| Crystal | Space group | Case | Functional | Volume per atom [Å3/atom] |
|---|---|---|---|---|
| CuKCl<sub>2</sub> | I-42d | -1.5% biaxial strain in the (001) plane | r2SCAN | 23.9 |
| InZn<sub>2</sub>Sb<sub>2</sub> | P-3m1 | - | PET-OMat-S (machine-learned potential) | 26.2 |
| Nb<sub>2</sub>HfCN<sub>2</sub> | I4mm | - | HSE12s+SOC | 11.1 |
| AgBS<sub>2</sub> | I-42d | - | r2SCAN | 16.1 |
| In<sub>2</sub>Ni<sub>4</sub>Rh<sub>2</sub>BC | I4/mmm | - | r2SCAN+rVV10 | 12.2 |
| Zn<sub>3</sub>MgNa<sub>2</sub>Rb<sub>2</sub>As<sub>4</sub> | Fmm2 | at 3 GPa | BEEF-vdW | 23.7 |
| AuPt<sub>2</sub>Hf | P4/mmm | - | LDA | 16.1 |
| Cu<sub>3</sub>Ag<sub>2</sub>Pt | P-6m2 | - | EAM (force field) | 14.2 |